Simulation summary

ωB97X-D3(BJ) run on gaseous aniline⁺, doublet, cation of: aniline finished: R_N–H = 1.012 Å, R_N–C = 1.327 Å, shortest C–C bond = 1.373 Å, C-C bond length (max.) = 1.439 Å, R_C–H = 1.094 Å
B2GP-PLYP-D3(BJ)//ωB97X-D3(BJ) run on dissociative ionization of gaseous SnClI2 by electron impact to give rearranged SnI2⁺, neutral Cl and 2 outgoing electrons (remark: not checked against measurements) finished: minimum energy thermochemically required for the reaction at 0 K = 10.67 eV
r2SCAN run on ZrO2 (polar orthorhombic Pca2₁) doped with Be on 6.25% of the cation sublattice and charge-balanced by vacancies on 3.12% of O sites, stress-free, Zr30Be2O62 SQS supercell, one configuration (remark: not checked against measurements) finished: VRH bulk modulus = 186 GPa, G_VRH = 91 GPa
ωB97M-V//r2SCAN+rVV10 run on LaF3(0001) surface, reaction LaBr* + 2 F* → La vacancy + LaF2Br(g) at a top La atom (originally bonded to 9 F), 1.33 nm² supercell (remark: not checked against measurements) finished: desorption energy (E_des) of the etch product = 6.71 eV